| compound | symmetry | system | functional | result |
|---|---|---|---|---|
| InAu2Ag3 | Pmmm, #47 | - | G0W0@r2SCAN | G0W0 electron lifetime at 2 eV 15.6 fs; λ_IMFP of electrons at an energy of 2 eV (G0W0) 17.0 nm; λ_IMFP of electrons at an energy of 5 eV (G0W0) 3.7 nm; inelastic lifetime τ of 2 eV holes in the G0W0 approximation 15.2 fs; G0W0 hole inelastic mean free path at 2 eV 15.7 nm |
| AuSb2 | Pa-3, #205 | start: r²SCAN | G0W0@r2SCAN | G0W0 electron lifetime at 2 eV 8.0 fs; λ_IMFP of electrons at an energy of 2 eV (G0W0) 3.9 nm; inelastic lifetime τ of 2 eV holes in the G0W0 approximation 8.3 fs; G0W0 hole inelastic mean free path at 2 eV 5.0 nm; λ_IMFP of electrons at an energy of 5 eV (G0W0) 1.4 nm |
| β-MoGe2 | I4/mmm, #139 | - | G0W0@r2SCAN | G0W0 electron lifetime at 2 eV 16.2 fs; λ_IMFP of electrons at an energy of 2 eV (G0W0) 8.2 nm; λ_IMFP of electrons at an energy of 5 eV (G0W0) 2.2 nm; inelastic lifetime τ of 2 eV holes in the G0W0 approximation 15.8 fs; G0W0 hole inelastic mean free path at 2 eV 5.6 nm |
| AuZn2 | Pnma | start: r²SCAN | G0W0@r2SCAN | G0W0 electron lifetime at 2 eV 21.9 fs; λ_IMFP of electrons at an energy of 2 eV (G0W0) 20.0 nm; inelastic lifetime τ of 2 eV holes in the G0W0 approximation 12.7 fs; G0W0 hole inelastic mean free path at 2 eV 12.8 nm; λ_IMFP of electrons at an energy of 5 eV (G0W0) 4.3 nm |
| GaBiSe2 | R-3m, #166 | - | G0W0@r2SCAN | G0W0 electron lifetime at 2 eV 11.7 fs; λ_IMFP of electrons at an energy of 2 eV (G0W0) 7.8 nm; λ_IMFP of electrons at an energy of 5 eV (G0W0) 2.8 nm; inelastic lifetime τ of 2 eV holes in the G0W0 approximation 10.8 fs; G0W0 hole inelastic mean free path at 2 eV 7.7 nm |
| Ga2SiAs | P-4m2, #115 | - | G0W0@r2SCAN | G0W0 electron lifetime at 2 eV 24.1 fs; λ_IMFP of electrons at an energy of 2 eV (G0W0) 13.8 nm; λ_IMFP of electrons at an energy of 5 eV (G0W0) 2.0 nm; inelastic lifetime τ of 2 eV holes in the G0W0 approximation 3.1 fs; G0W0 hole inelastic mean free path at 2 eV 1.9 nm |
| GaAg4Pt2 | I4/mmm, #139 | - | G0W0@r2SCAN | G0W0 electron lifetime at 2 eV 14.4 fs; λ_IMFP of electrons at an energy of 2 eV (G0W0) 17.9 nm; λ_IMFP of electrons at an energy of 5 eV (G0W0) 3.6 nm; inelastic lifetime τ of 2 eV holes in the G0W0 approximation 16.0 fs; G0W0 hole inelastic mean free path at 2 eV 5.2 nm |
| Rh3Co2Fe3 | R-3m, #166 | start: r²SCAN | G0W0@r2SCAN | G0W0 electron lifetime at 2 eV 2.0 fs; λ_IMFP of electrons at an energy of 2 eV (G0W0) 0.9 nm; inelastic lifetime τ of 2 eV holes in the G0W0 approximation 6.4 fs; G0W0 hole inelastic mean free path at 2 eV 1.6 nm; λ_IMFP of electrons at an energy of 5 eV (G0W0) 1.0 nm; hot-electron mean free path ratio (majority/minority spin) at 2 eV from one-shot GW 30.9 |